Fe3Zn (Cmmm) by DFT (PBEsol) (remark: doubtful) => lattice parameter a 3.479 Å, length of lattice vector b 3.481 Å, c-axis lattice parameter 7.253 Å, ρ_calc 8.805 g/cm³, mean nearest-neighbour distance 2.440 Å, average distance from Zn to its 12 nearest neighbors 2.550 Å
orthorhombic La2PdSi3 (#25), biaxially strained by +2% in the (001) plane by r2SCAN meta-GGA => lattice parameter a 4.296 Å, length of lattice vector b 4.440 Å, c-axis lattice parameter 7.128 Å, ρ_calc 5.721 g/cm³, mean nearest-neighbour distance 2.672 Å, distance from palladium to the closest atom in its first coordination shell 2.392 Å